CoNi3Cu (space group R3m) was studied in r2SCAN, where its CIE L* equals 85, its CIE a* equals 1, its CIE 1976 b* coordinate equals 2 and its C*_ab equals 2. The 193Ir nuclear gamma resonance (NGR) spectrum of MgIrNbO6 (space group P42nm) was studied in r2SCAN, where its Ir IS vs. Ir metal equals -0.17 mm/s.